Calculated properties

Crystal	Symmetry	Case	lab value	Theory	Remark	Result
BN	P-6m2	sheet, 2 layers	BN (cubic, F-43m): electron affinity -0.3 eV	r²SCAN+rVV10	doubtful	electron affinity 1.1 eV
tetragonal FeCo$_4$	I4/mmm, No. 139	-	-	SevenNet-0 (machine-learned potential)	-	min. optical phonon freq. at Γ (imag. as negative) 107.2 cm-1
periclase (magnesium oxide)	-	phosphorus atom occupying an oxygen lattice site, 1-in-16 replacement	-	PBEsol+D3(BJ)	-	total magnetization of the cell 1 Bohr magnetons; largest local magnetic moment (spin contribution) 0.474 Bohr magnetons
hexagonal BiPd	P6$_3$/mmc, No. 194	(11-20) surface plane, 8.5-Å-thick slab	-	LDA	-	work function Φ 4.6 eV
tetragonal KIn$_4$	I4/mmm, No. 139	hafnium atom occupying a potassium lattice site, 1-in-5 replacement	-	PET-MAD-S 1.6 (machine-learned potential)	-	energy of substitution 3.0 eV
vacancy-ordered double perovskite cesium hexachloromolybdate(IV)	-	-	-	r²SCAN	-	electronic DOS in a window of about ±0.2 eV centered on the Fermi energy 0.770 states/eV per atom; spin polarisation of the electronic states near the Fermi level 100 %; largest local magnetic moment (spin contribution) 1.421 Bohr magnetons
TiCo$_3$	-	film, in (111) orientation,, thickness of about 8 Å, with substitution of the outermost Co by Pt	-	GGA-PBEsol	-	electronic DOS in a window of about ±0.2 eV centered on the Fermi energy 0.890 states/eV per atom; spin polarisation of the electronic states near the Fermi level -42.61 %; largest local magnetic moment (spin contribution) 1.065 Bohr magnetons
monoclinic ordered PbSe$_{0.6}$Te$_{0.4}$	C2/m, No. 12	(100) surface plane, 6.4-Å-thick slab	-	LDA	-	ionization potential (IP) 4.9 eV
ordered W$_{0.5}$Mo$_{0.5}$Si$_2$	-	film, in (010) orientation,, approximately 8 Å in thickness, {001}-oriented in the parent tetragonal frame, aluminum in place of the outermost silicon	-	GGA-PBE	doubtful	electronic DOS in a window of about ±0.2 eV centered on the Fermi energy 0.781 states/eV per atom
tetragonal CoAg	P4/nmm, No. 129	-	-	GGA-PBEsol	-	longitudinal sound velocity v$_l$ (polycrystalline) 4.694 km s⁻¹; polycrystalline transverse sound velocity 2.329 km s⁻¹; θ$_D$ from elastic constants 325.6 K
orthorhombic HfSnO$_4$	Cmmm, No. 65	(100) surface plane, 13.5-Å-thick slab	-	r²SCAN	-	surface energy 1.2 J m⁻²
monoclinic arsenic telluride	-	(100) surface plane, 13.9-Å-thick slab	-	GGA-PBE	-	ionization potential (IP) 4.8 eV